Compound	Space group	System	Functional	r.m.s. atomic displacement √⟨u²⟩ relative to the lattice sites [Å]	Largest principal strain against the perfect crystal at equal volume, in any cell, uncertain by up to 2 points [%]
W	Im-3m	randomly placed Ge atoms on W sites, 12.0 per 100 lattice sites	GGA-PBEsol	0.04	0.2
copper (Cu)	Fm-3m	random substitution of copper by ruthenium, 12.0 for every 100 atomic sites of the perfect crystal	GGA-PBEsol	0.05	0.5